First-principles data

The complex formed by an arsenic antisite on the gallium site and a nitrogen-for-arsenic substitution (As_Ga–N_As) in cubic GaAs (defect charge 0, point group C3v) was studied in r2SCAN meta-GGA, where its mean N–Ga distance over 3 neighbors of the defect N atom in a 64-site cell with one k-point equals 1.929 Å and its net integrated spin magnetization equals 0 μ_B.

N on P's site next to a vacancy of Ga in zinc-blende GaP (F-43m) (charge -1, C3v symmetry) was studied in r2SCAN meta-GGA (remark: the cell may be too small), where its mean N–Ga distance over 3 neighbors of the defect N atom in a 64-site cell with one k-point equals 1.913 Å and its net integrated spin magnetization equals 2 μ_B.